DFT results

GaN (gallium nitride), nearest-neighbor Mg_Ga–Al_Ga pair, charge 0, spin 1/2, about C1 symmetry, nucleus: N with 3 Ga at 1.90 to 1.91 Å and 1 Mg at 2.05 Å, with the most spin by HSE06 (remark: may not be the lowest state of this charge; not fully relaxed; the cell is far too small for this state) => ¹⁴N Fermi contact hyperfine constant 1.84 MHz, axial part b of the ¹⁴N hyperfine interaction (A∥ = a_iso + 2b) 3.06 MHz, CQ(¹⁴N) -1.38 MHz, electric field gradient asymmetry parameter 0.05, local spin population from Voronoi analysis 0.058 electrons, s-projected spin magnetization within the atom's PAW sphere 0.001 electrons
polar orthorhombic (Pca21) Hf0.5Zr0.5O2 with Sc on 6.25% of the cation sites and W on 3.12% of the cation sites, stress-free, one quasi-random Zr15Hf14Sc2WO64 cell, uniform polarization reversal through the tetragonal structure by r2SCAN+rVV10 => average volume per cation in the transition-state structure 33.52 Å3, theoretical bandgap (at the transition state) 3.06 eV
added Hf atom in a-W2C, relaxed from the largest voids, mean over sites by r²SCAN (remark: a learned potential made the glass) => net atomic charge of Hf from Bader analysis, saddle point of the easiest hop 1.52 e, Hf Bader volume in the transition state for the lowest-barrier migration hop 12.7 Å3, magnetic moment of Hf at the saddle point of the jump with the lowest migration barrier 0 μB, Hf nearest-neighbor distance in the transition state of the easiest hop 2.20 Å
bare (010) surface of β-Ga2O3, reaction GaCl3(THF)* + 3 H* (on O) → Ga vacancy holding 3 H + GaCl3(THF)(g) at a top Ga atom (originally bonded to 3 O), 1.37 nm² cell by ωB97M-V//r2SCAN+rVV10 (remark: not checked against measurements; a state may be metastable; the surface is metastable, as it has a lower form) => energy cost of releasing the etch product from the surface into the gas phase 3.06 eV